Calculated properties

HSE06 hybrid DFT predicts that the (100) face of LaZn₄ [#63] (film 12.5 angstroms in thickness) has a work function of 3.67 eV.